Simulation summary

Sn4AsTe7 (space group P-3m1), Br substituting for Te (site 4 of 4), 1 in 21
functional: r2SCAN+rVV10
energy of substitution: -0.93 eV

dinickel boride (Ni<sub>2</sub>B) (space group No. 140), Be-for-Ni substitution (Be<sub>Ni</sub>), site fraction 1/16
functional: r2SCAN+rVV10
energy of substitution: -0.21 eV

ZrAgZn2 (space group Fm-3m), Al substituting for Zn, 1 in 16
functional: TM
remark: doubtful: it includes the strain energy of another functional's geometry
energy of substitution: 0.12 eV

Sc<sub>6</sub>CrTe<sub>2</sub> (scandium chromium telluride) (space group No. 189), S-for-Te substitution (S<sub>Te</sub>), site fraction 1/6
functional: PBEsol
energy of substitution: -0.53 eV

β-zirconium monosilicide, Ga-for-Si substitution (Ga<sub>Si</sub>), site fraction 1/12
functional: rev-vdW-DF2
remark: doubtful: it includes the strain energy of another functional's geometry
energy of substitution: 0.37 eV

Ta2NbN3 (space group P63/mmc), Sb substituting for Ta, 1 in 16
functional: SevenNet-l3i5 (machine-learned potential)
energy of substitution: 4.25 eV

Ag<sub>4</sub>SiSe<sub>4</sub> (space group No. 8), Co-for-Ag substitution (Co<sub>Ag</sub>) (site 2 of 3), site fraction 1/16
functional: PBEsol
energy of substitution: 1.15 eV

CuInGeO<sub>4</sub> (space group No. 9), Cr-for-Ge substitution (Cr<sub>Ge</sub>), site fraction 1/4
functional: HSE06
remark: doubtful: it includes the strain energy of another functional's geometry
energy of substitution: -0.19 eV

Zr<sub>2</sub>CuP (zirconium copper phosphide) (space group No. 38), Pd-for-Cu substitution (Pd<sub>Cu</sub>), site fraction 1/7
functional: HSE06
energy of substitution: -0.66 eV

TaV<sub>2</sub>Si<sub>6</sub> (tantalum vanadium silicide) (space group No. 21), Hf-for-Ta substitution (Hf<sub>Ta</sub>), site fraction 1/4
functional: r2SCAN
energy of substitution: 0.27 eV

ordered Ga<sub>0.4</sub>Al<sub>0.6</sub>N (space group No. 44), Cd-for-Ga substitution (Cd<sub>Ga</sub>), site fraction 1/10
functional: PBEsol
energy of substitution: 3.96 eV

In<sub>7</sub>N<sub>3</sub>P<sub>3</sub>As (space group No. 8), Si-for-P substitution (Si<sub>P</sub>) (site 1 of 3), site fraction 1/6
functional: MS1
remark: doubtful: it includes the strain energy of another functional's geometry
energy of substitution: 1.78 eV

aluminum(III) oxide (Al<sub>2</sub>O<sub>3</sub>) (space group No. 60), Pb-for-Al substitution (Pb<sub>Al</sub>), site fraction 1/16
functional: PET-OMat-S (machine-learned potential)
remark: doubtful: the cell isn't fully relaxed
energy of substitution: 7.88 eV

intermetallic Y<sub>2</sub>PdGa (space group No. 11), Au-for-Pd substitution (Au<sub>Pd</sub>), site fraction 1/8
functional: r2SCAN
energy of substitution: -0.08 eV

Pd4Ni2Ge2Si (space group Amm2), Ir substituting for Pd (site 1 of 3), 1 in 16
functional: PET-OMat-S (machine-learned potential)
energy of substitution: 0.54 eV

CuGaCl2I2 (space group P1), Te substituting for Cl (site 1 of 2), 1 in 12
functional: r2SCAN
energy of substitution: 1.95 eV

intermetallic SrNi<sub>2</sub>Ga<sub>9</sub> (space group No. 191), In-for-Ga substitution (In<sub>Ga</sub>) (2-fold site), site fraction 1/18
functional: PET-OMAD-S (machine-learned potential)
remark: doubtful: the cell's symmetry or starting geometry may have kept it from a lower structure
energy of substitution: 0.66 eV

ordered BaS<sub>0.2</sub>Se<sub>0.8</sub> (space group No. 71), P-for-Se substitution (P<sub>Se</sub>) (site 2 of 2), site fraction 1/20
functional: r2SCAN+D3(BJ)
energy of substitution: 3.35 eV

Nb<sub>4</sub>AlSiC<sub>2</sub> (space group No. 187), In-for-Si substitution (In<sub>Si</sub>), site fraction 1/4
functional: BEEF-vdW
remark: doubtful: it includes the strain energy of another functional's geometry
energy of substitution: 1.36 eV

HfCo<sub>6</sub>Ge<sub>4</sub>Si<sub>2</sub> (space group No. 149), Zn-for-Ge substitution (Zn<sub>Ge</sub>) (site 1 of 3), site fraction 1/12
functional: PET-OMAD-S (machine-learned potential)
energy of substitution: 0.61 eV

Sc3GaCN (space group P-3m1), Ge substituting for Ga, 1 in 6
functional: SevenNet-l3i5 (machine-learned potential)
energy of substitution: -0.37 eV

intermetallic Ti<sub>3</sub>Sn (space group No. 221), Fe-for-Ti substitution (Fe<sub>Ti</sub>), site fraction 1/24
functional: HSE06
remark: doubtful
energy of substitution: -2.20 eV

dipalladium silicide (Pd<sub>2</sub>Si) (space group No. 157), Cd-for-Pd substitution (Cd<sub>Pd</sub>) (11-fold site), site fraction 1/18
functional: MACE-MPA-0 (machine-learned potential)
energy of substitution: 1.21 eV

CsAu<sub>3</sub>S<sub>2</sub> (cesium gold sulfide) (space group No. 164), P-for-S substitution (P<sub>S</sub>), site fraction 1/12
functional: HSE06
energy of substitution: 1.52 eV

Cd<sub>7</sub>Se<sub>2</sub>Te<sub>5</sub> (space group No. 160), Zn-for-Cd substitution (Zn<sub>Cd</sub>) (site 4 of 7), site fraction 1/21
functional: PBEsol
energy of substitution: 0.16 eV

SnHg<sub>3</sub>Se<sub>4</sub> (tin mercury selenide) (space group No. 121), Cu-for-Sn substitution (Cu<sub>Sn</sub>), site fraction 1/4
functional: HSE06
energy of substitution: -0.64 eV

platinous sulfide (PtS) (space group No. 84), Ge-for-S substitution (Ge<sub>S</sub>), site fraction 1/16
functional: rMS-RPBEl
remark: doubtful: it includes the strain energy of another functional's geometry
energy of substitution: 1.22 eV

4H-germanium, Br on a lattice site (Br<sub>Ge</sub>) (site 2 of 2), site fraction 1/32
functional: rev-vdW-DF2
remark: doubtful: it includes the strain energy of another functional's geometry
energy of substitution: 0.76 eV

intermetallic CaPd<sub>2</sub>Ga<sub>3</sub> (space group No. 191), Al-for-Ga substitution (Al<sub>Ga</sub>), site fraction 1/18
functional: HSE06
remark: doubtful: it includes the strain energy of another functional's geometry
energy of substitution: -0.21 eV

LaAuS<sub>2</sub> (lanthanum gold sulfide) (space group No. 57), Cl-for-S substitution (Cl<sub>S</sub>) (5-fold site), site fraction 1/16
functional: TM
remark: doubtful: it includes the strain energy of another functional's geometry
energy of substitution: 0.34 eV

Na<sub>3</sub>TeH (space group No. 194), As-for-Te substitution (As<sub>Te</sub>), site fraction 1/6
functional: PBEsol
energy of substitution: 2.53 eV

Zr2PdAl3 (space group R-3m), Y substituting for Zr, 1 in 8
functional: r2SCAN+SOC
energy of substitution: 0.30 eV